First-principles data

compound; space group; system; functional; shortest Zr–S separation, defect charge +2 [Å]; off-center displacement of Zr (charge state +2) [Å]; shortest Zr–S separation, defect charge +1 [Å]; off-center displacement of Zr (charge state +1) [Å]; shortest Zr–S separation, defect charge 0 [Å]; off-center displacement of Zr (charge state 0) [Å]
Ge4SeS3; P-1; Zr substitutional on Ge, chemically ordered alloy, 2i lattice site, coordination shell of 2 S and 1 Se with mean radius 2.48 Å; DD-RSH-CAM; 2.56; 0.45; 2.59; 0.39; 2.57; 0.45